Computed values

When Mn2CuAu9 (P4/mmm) is calculated with r²SCAN, the first-neighbor distance r(Au–Au) is 2.84 Å, the Cu–Au nearest-neighbor distance is 2.84 Å and the Mn–Au nearest-neighbor distance is 2.87 Å.
We ran r2SCAN+rVV10 on Ba2LaInSe5 (Cmc2_1) and found that its formation enthalpy is -1.95 eV per atom.
We ran r2SCAN+rVV10 on Cs3NaSc2Cl9 (P-3m1) and found that its formation enthalpy is -2.43 eV per atom.
We ran r²SCAN on VW2B2 (P4/mbm) and found that its 3d orbital population per V atom (occupied states) is 3.9, its barycentre of the filled part of the V 3d band referenced to the Fermi energy is -2.65 eV, its 5d orbital population per W atom (occupied states) is 4.9, its barycentre of the filled part of the W 5d band referenced to the Fermi energy is -4.04 eV, its 2p orbital population per B atom (occupied states) is 2.6 and its barycentre of the filled part of the B 2p band referenced to the Fermi energy is -5.14 eV.